Computed values

RPBE//rev-vdW-DF2 run on reaction Al(N(CH3)2)(acac)* → Al(N(CH3)2)* + acac* on Al-terminated RuAl(100), acac: acetylacetonate (remark: this method puts whole depositions too far uphill) finished: ΔEr (each adsorbed species calculated separately) = 1.19 eV